We ran AM05 on FeCu3Se2S2 (Cmm2) (1/1 SL) and found that its density of states within about 0.4 eV of the Fermi level is 0.464 states/eV per atom, its spin polarisation near the Fermi level is 58.03 % and its largest spin moment on one atom is 2.477 μB.
We ran PBEsol on AlGaTe3 (Pmm2) (2 + 2 superlattice) (remark: doubtful) and found that its electron effective mass is 0.37 m_e.
When AuAg (Pm-3m) (1/1 SL) is calculated with LDA, the density of states within about 0.4 eV of the Fermi level is 0.272 states/eV per atom.
We ran PBEsol on Sn3Ge3S2Se2Te2 (Pmm2) (1/1 SL) and found that its volume is 25.1 Å³/atom.